Simulation summary

Q: What does r2SCAN, for the best-conducting or the mean polarisation give for rhombohedral TbNd2Na2Te2Se3 (space group R3m, no. 160) (wavelength: 633, thickness: 10)?
A: The energy of the lowest-lying plasmon mode for the most conducting or the mean polarization is 1.06 eV and the photon energy at which the interband ε2 reaches 1 for the best-conducting or the mean polarization is 0.92 eV.

Task: estimate the r2SCAN, for the best-conducting or the mean polarisation result for cubic ReV (space group Pm-3m, no. 221) (remark: above a zero of ε1 at 0.43 eV that is too damped to count).
Answer: energy of the lowest-lying plasmon mode for the most conducting or the mean polarization 12.39 eV

Task: estimate the r2SCAN, for the best-conducting or the mean polarisation result for SrCuO3 (space group Pm-3m).
Answer: energy of the lowest-lying plasmon mode for the most conducting or the mean polarization 4.62 eV

Task: estimate the r2SCAN+rVV10, for the best-conducting or the mean polarisation result for Y3BiMgSe3 (space group Pm-3m) (remark: above a zero of ε1 at 1.84 eV that is too damped to count).
Answer: energy of the lowest-lying plasmon mode for the most conducting or the mean polarization 15.70 eV

Q: What does r2SCAN, for the best-conducting or the mean polarisation give for cubic Mo4Na3O12 (space group Im-3, no. 204)?
A: The energy of the lowest-lying plasmon mode for the most conducting or the mean polarization is 2.01 eV.

Task: estimate the r2SCAN, for the best-conducting or the mean polarisation result for orthorhombic Sn2Y4Se5 (space group Immm, no. 71) (wavelength: 555, thickness: 200) (remark: above a zero of ε1 at 0.98 eV that is too damped to count).
Answer: energy of the lowest-lying plasmon mode for the most conducting or the mean polarization 16.22 eV

Q: What does r2SCAN, for the best-conducting or the mean polarisation give for rhombohedral DyTbTe2 (space group R-3m, no. 166) (remark: above a zero of ε1 at 2.37 eV that is too damped to count)?
A: The energy of the lowest-lying plasmon mode for the most conducting or the mean polarization is 13.86 eV.

Q: What does r2SCAN, for the best-conducting or the mean polarisation give for rhombohedral SrBa4O4 (space group R-3m, no. 166)?
A: The energy of the lowest-lying plasmon mode for the most conducting or the mean polarization is 1.84 eV.

Q: What does r2SCAN, for the best-conducting or the mean polarisation give for rhombohedral ZrLaN2 (space group R-3m, no. 166)?
A: The energy of the lowest-lying plasmon mode for the most conducting or the mean polarization is 2.05 eV.

Task: estimate the r2SCAN, for the best-conducting or the mean polarisation result for cubic LaCaO2 (space group Fd-3m, no. 227).
Answer: energy of the lowest-lying plasmon mode for the most conducting or the mean polarization 2.42 eV

Q: What does r2SCAN, for the best-conducting or the mean polarisation give for monoclinic Ti9Sc8ZnN18 (space group C2/m, no. 12)?
A: The energy of the lowest-lying plasmon mode for the most conducting or the mean polarization is 1.85 eV.

Task: estimate the r2SCAN, for the best-conducting or the mean polarisation result for cubic AlGaCu (space group F-43m, no. 216) (remark: above a zero of ε1 at 1.97 eV that is too damped to count).
Answer: energy of the lowest-lying plasmon mode for the most conducting or the mean polarization 15.02 eV

Q: What does r2SCAN+rVV10, for the best-conducting or the mean polarisation give for hexagonal Ho3AsSeS (space group P63mc, no. 186) (remark: above a zero of ε1 at 2.20 eV that is too damped to count)?
A: The energy of the lowest-lying plasmon mode for the most conducting or the mean polarization is 17.44 eV.

Task: estimate the r2SCAN, for the best-conducting or the mean polarisation result for tetragonal CuPbOTe (space group P4/nmm, no. 129).
Answer: energy of the lowest-lying plasmon mode for the most conducting or the mean polarization 1.85 eV

Task: estimate the PBEsol, for the best-conducting or the mean polarisation result for monoclinic Ti7O8N3 (space group C2/m, no. 12) (wavelength: 555, thickness: 200).
Answer: energy of the lowest-lying plasmon mode for the most conducting or the mean polarization 1.68 eV

Q: What does r2SCAN, for the best-conducting or the mean polarisation give for Hf2Zr2CN3 (space group R-3m) (remark: above a zero of ε1 at 2.74 eV that is too damped to count)?
A: The energy of the lowest-lying plasmon mode for the most conducting or the mean polarization is 16.40 eV.

Q: What does r2SCAN, for the best-conducting or the mean polarisation give for Co3Ti15N11 (space group P4/mmm) (remark: above a zero of ε1 at 2.24 eV that is too damped to count)?
A: The energy of the lowest-lying plasmon mode for the most conducting or the mean polarization is 12.61 eV.

Q: What does r2SCAN, for the best-conducting or the mean polarisation give for tetragonal Be4Cu3Pd (space group I4/mmm, no. 139) (remark: above a zero of ε1 at 3.60 eV that is too damped to count)?
A: The energy of the lowest-lying plasmon mode for the most conducting or the mean polarization is 16.44 eV.

Q: What does r2SCAN+rVV10, for the best-conducting or the mean polarisation give for rhombohedral In2Ca2N (space group R-3m, no. 166) (remark: above a zero of ε1 at 1.05 eV that is too damped to count)?
A: The energy of the lowest-lying plasmon mode for the most conducting or the mean polarization is 7.25 eV.

Task: estimate the r2SCAN, for the best-conducting or the mean polarisation result for tetragonal Bi3Ba6O2 (space group I4/mmm, no. 139).
Answer: energy of the lowest-lying plasmon mode for the most conducting or the mean polarization 1.01 eV

Task: estimate the r2SCAN, for the best-conducting or the mean polarisation result for orthorhombic Ti3N2 (space group Pnma, no. 62) (remark: above a zero of ε1 at 1.07 eV that is too damped to count).
Answer: energy of the lowest-lying plasmon mode for the most conducting or the mean polarization 14.42 eV

Task: estimate the r2SCAN, for the best-conducting or the mean polarisation result for cubic SnSF (space group P213, no. 198) (remark: above a zero of ε1 at 0.11 eV that is too damped to count).
Answer: energy of the lowest-lying plasmon mode for the most conducting or the mean polarization 7.39 eV

Q: What does r2SCAN, for the best-conducting or the mean polarisation give for orthorhombic AlGa2O4 (space group Imma, no. 74)?
A: The energy of the lowest-lying plasmon mode for the most conducting or the mean polarization is 1.64 eV.

Task: estimate the r2SCAN, for the best-conducting or the mean polarisation result for tetragonal HgMg2 (space group I4/mmm, no. 139).
Answer: energy of the lowest-lying plasmon mode for the most conducting or the mean polarization 9.34 eV